First-principles data

| crystal | space group | method | result |
|---|---|---|---|
| monoclinic InZnAgSe₃ | Cm | r²SCAN and r²SCAN+rVV10 | frequency of the highest polar LO mode 250 cm-1 |
| monoclinic TiCrLaCaO₆ | Pc | r²SCAN+U | square root of the a-axis mean-square displacement of O at 298 K 0.076 Å; u_rms(O) along b at 298 K 0.080 Å; rms vibrational amplitude of oxygen in the c direction at 298 K 0.078 Å |